Calculated properties

Tl6MnBr8 in Fm-3m was studied in r2SCAN+U+rVV10, where its 6s orbital population per Tl atom (occupied states) equals 1.9, its VBM-referenced center of mass of the occupied Tl 6s partial DOS equals -3.76 eV, its 6p orbital population per Tl atom (occupied states) equals 0.8, its 3d orbital population per Mn atom (occupied states) equals 5.2, its VBM-referenced center of mass of the occupied Mn 3d partial DOS equals -3.49 eV and its 4p orbital population per Br atom (occupied states) equals 5.4.

Within r2SCAN meta-GGA, BaCaMg2 in P4/mmm is found to have a 5p orbital population per Ba atom (occupied states) of 6.0 and a band center ε_5p − E_F of occupied Ba states of -14.19 eV.